{"compound": "RbMnCrF6", "space_group": "P312", "method": "r2SCAN+U shifted to the HSE06 gap", "onset of direct absorption at 1 per μm [eV]": 5.07, "computed onset above band gap [eV]": 0.03, "onset of direct absorption at 10 per μm [eV]": 5.20, "direct absorption at 589 nm [per μm]": 0.00, "efficiency of an ideal solar cell 0.5 μm thick by direct absorption [%]": 0.0}
{"compound": "BaWO4", "space_group": "No. 63", "method": "DFT-r2SCAN", "distance to the next valence band [eV]": 0.00}
{"compound": "K4Np3S8", "space_group": "No. 166", "method": "r2SCAN+rVV10 shifted to the HSE06 gap", "refractive index at 589 nm (across c)": 2.31, "refractive index at 589 nm (along c)": 2.06}
{"compound": "YbCu4Cd", "space_group": "No. 216", "method": "DFT-r2SCAN", "reflectance (450 nm) [%]": 56, "reflectance (550 nm) [%]": 59, "reflectance (633 nm) [%]": 57, "reflectance (650 nm) [%]": 57}
{"compound": "YbOCl", "space_group": "No. 166", "method": "r2SCAN+rVV10", "other spins edge below the valence band top [eV]": 0.40, "other spins edge above the conduction band bottom [eV]": 4.02}
{"compound": "Rb3BAsP", "space_group": "No. 9", "method": "r2SCAN+rVV10", "energy of formation [eV per atom]": -0.5}
{"compound": "Zr8In2C3N3", "space_group": "P-3m1", "method": "DFT-r2SCAN", "states at the Fermi level per eV per atom of its element (Zr 4d)": 0.40, "states at the Fermi level per eV per atom of its element (In 5s)": 0.021, "states at the Fermi level per eV per atom of its element (In 5p)": 0.15, "states at the Fermi level per eV per atom of its element (C 2p)": 0.036, "states at the Fermi level per eV per atom of its element (N 2p)": 0.055}
{"compound": "Fe3Pt4Ag", "space_group": "No. 123", "method": "DFT-r2SCAN", "interband ε2 (0.5 eV)": 45, "interband ε2 (0.75 eV)": 28, "interband ε2 (1 eV)": 26, "interband ε2 (1.25 eV)": 24, "interband ε2 (1.5 eV)": 27, "interband ε2 (2 eV)": 26}
{"compound": "BaCaMg", "space_group": "No. 74", "method": "DFT-r2SCAN", "nearest neighbours (Ca–Mg) [Å]": 3.53, "nearest neighbours (Ba–Mg) [Å]": 3.93}
{"compound": "BiSeAt", "space_group": "No. 156", "method": "r2SCAN+rVV10 shifted to the HSE06 gap", "refractive index at 589 nm (across c)": 4.79, "refractive index at 589 nm (along c)": 4.05}
{"compound": "Tl2HfCl6", "space_group": "No. 225", "method": "DFT-HSE06", "computed least direct gap [eV]": 5.25, "computed band gap with spin-orbit coupling [eV]": 4.90, "computed least direct gap with spin-orbit coupling [eV]": 4.97}
{"compound": "Mn2Pd9In", "space_group": "No. 123", "method": "DFT-r2SCAN", "elastic constant (C11) [GPa]": 200, "elastic constant (C12) [GPa]": 143, "elastic constant (C13) [GPa]": 143, "elastic constant (C33) [GPa]": 196, "elastic constant (C44) [GPa]": 78.0, "elastic constant (C66) [GPa]": 75.5}
{"compound": "ScCu2Zn", "space_group": "No. 225", "method": "DFT-r2SCAN", "electrons per atom (filled shells, Sc 3d)": 2.2, "band centre from the Fermi level (filled shells, Sc 3d) [eV]": -2.11, "electrons per atom (filled shells, Cu 3d)": 9.7, "band centre from the Fermi level (filled shells, Cu 3d) [eV]": -3.29, "electrons per atom (filled shells, Zn 3d)": 10, "band centre from the Fermi level (filled shells, Zn 3d) [eV]": -7.20}
{"compound": "La2Y2Ag", "space_group": "No. 139", "method": "DFT-r2SCAN", "states at the Fermi level per eV per atom of its element (La 5d)": 0.84, "states at the Fermi level per eV per atom of its element (La 4f)": 0.10, "states at the Fermi level per eV per atom of its element (Y 4d)": 0.94, "states at the Fermi level per eV per atom of its element (Ag 4d)": 0.073}
{"compound": "HfRhBi", "space_group": "No. 216", "method": "DFT-r2SCAN", "energy above hull [meV/atom]": 0.0, "cohesive energy [eV/atom]": 5.43, "density [g/cm³]": 12.55, "formation energy with spin-orbit coupling [eV/atom]": -0.689}
{"compound": "CuAuO2", "space_group": "No. 194", "method": "DFT-r2SCAN", "field gradient Vzz (Cu) [×10²¹ V/m²]": 0.65, "field gradient's asymmetry (Cu)": 0.00, "quadrupole coupling size (Cu) [MHz]": 3.44, "highest NQR line (Cu) [MHz]": 1.72, "field gradient Vzz (O) [×10²¹ V/m²]": 6.99, "field gradient's asymmetry (O)": 0.00}